First-principles data

Crystal & Symmetry & Case & Method & Magnetic moment [μB per atom] \\
\hline
tetragonal Hf$_3$FeRh$_2$ & P4/mmm & (101) slab, film thickness 11.9 Å & hybrid DFT (HSE06) & 0.24 \\
Ba2VS4 & I4/mmm & (001) surface, 15.6 Å film & DFT (r2SCAN) & 0.14 \\